formula & system & functional & remark & result \\
\hline
Sb(NMe2)3 adsorbed on bare Cu(111) & molecular adsorption, coverage 1.14 nm⁻² & r2SCAN+rVV10 & - & net Bader charge of the adsorbate -0.38 e; work function change upon adsorption -1.09 eV \\
chlorine incorporated at one Si lattice site 4.4 Å beneath the Si-terminated (112) surface of WSi$_{2}$ (tetragonal) & - & rev-vdW-DF2 & this method missed its lab check on pure metals & E$_{sub}$ (Cl from HCl(g) − ½H$_{2}$(g), Si to Si(s)) 3.75 eV \\
HfO2/nitrided SiO2 on Si(001) & Si atom (bonded to 3 N at 1.70 to 1.74 Å and 1 O at 1.72 Å; 0.3 Å into the amorphous HfO2 from the SiO2/HfO2 interface nearest the channel's lower face) in a stack & HSE06 & one small model of the interface & ground-state Si partial charge from intrinsic atomic orbitals 1.50 e \\
an isolated pair of neutral Cs and Ir atoms & lowest electronic state found, spin-unrestricted & scalar-relativistic r2SCAN & - & mean-square total spin ⟨S²⟩ at a distance of 1.5 Å 0.00; mean-square total spin ⟨S²⟩ at a distance of 1.6 Å 0.00; mean-square total spin ⟨S²⟩ at a distance of 1.8 Å 0.00; mean-square total spin ⟨S²⟩ at a distance of 2 Å 0.00; mean-square total spin ⟨S²⟩ at a distance of 2.2 Å 2.02; mean-square total spin ⟨S²⟩ at a distance of 2.4 Å 2.02 \\